Calculated properties

When TaTi₃Se₆Te₂ (#187) is calculated with OFR2, the density of states N(E) averaged over approximately EF ± 0.4 eV is 0.648 states/eV per atom.

When Cr₂B (#70) (+4.5% uniaxial deformation along [100]) is calculated with DFT-r2SCAN (remark: doubtful: the average over energy may be far from the value at the Fermi level itself, and can even change the other way), the density of states N(E) averaged over approximately EF ± 0.4 eV is 0.766 states/eV per atom.

We ran HSEsol on CrCu₅ (#8) and found that its density of states N(E) averaged over approximately EF ± 0.4 eV is 0.240 states/eV per atom and its largest atomic spin magnetic moment is 3.579 μ_B.

We ran DFT (LDA) on Hf3CrSe8 (P-3m1) and found that its density of states N(E) averaged over approximately EF ± 0.4 eV is 0.353 states/eV per atom, its spin polarization near the Fermi level is 51.37 % and its largest atomic spin magnetic moment is 2.474 μ_B.

We ran WC on ordered PbGe₀.₂₅Si₁.₇₅ (#156) (under 2 GPa) (remark: doubtful: the cell's symmetry or starting geometry may have kept it from a lower structure) and found that its density of states N(E) averaged over approximately EF ± 0.4 eV is 0.418 states/eV per atom.

We ran DFT-HSE06 on SrPdIn₃Ga (#8) (-0.5% uniaxial deformation along [010]) and found that its density of states N(E) averaged over approximately EF ± 0.4 eV is 0.330 states/eV per atom, its energy relative to the unstrained structure is 0.165 meV atom⁻¹ and its uniaxial tensile stress (negative in compression) is -0.399 GPa.

When Fe2CoPd9 (P4/mmm) (+6.75% shear strain between [001] and [100]) is calculated with DFT-r2SCAN, the density of states N(E) averaged over approximately EF ± 0.4 eV is 0.783 states/eV per atom, the spin polarization near the Fermi level is -50.07 % and the largest atomic spin magnetic moment is 3.473 μ_B.

We ran DFT-r2SCAN on MgZrNi₂ (#123) (67% unlike-species pairs, P4/mmm ordering) and found that its density of states N(E) averaged over approximately EF ± 0.4 eV is 0.707 states/eV per atom.

When Pt₃Ni₃GeSi₅ (#99) is calculated with DFT-HSE06, the density of states N(E) averaged over approximately EF ± 0.4 eV is 0.219 states/eV per atom.

When Mn3Co2PtNi2 (Fmm2) (+2.4% biaxial strain in the (001) plane) is calculated with HSEsol (remark: doubtful: the run may have ended in a false, metastable or unconverged electronic or spin state), the density of states N(E) averaged over approximately EF ± 0.4 eV is 0.347 states/eV per atom and the largest atomic spin magnetic moment is 3.983 μ_B.

When NbPt3S8 (P-3m1) (+3.6% biaxial strain in the (0001) plane) is calculated with rev-vdW-DF2, the density of states N(E) averaged over approximately EF ± 0.4 eV is 0.279 states/eV per atom, the energy relative to the unstrained structure is 28.09 meV atom⁻¹ and the mean in-plane stress σ∥ (positive = tensile) is 6.645 GPa.

We ran DFT-HSE06 on Ag₃Te₆BrCl₂ (#1) and found that its density of states N(E) averaged over approximately EF ± 0.4 eV is 0.199 states/eV per atom.